Calculated properties

Compound; Space group; Functional; E_surf [J m-2]
(0 0 1)-oriented Zn₂BeIn₄Te₉ surface; C2; r2SCAN+rVV10; 0.52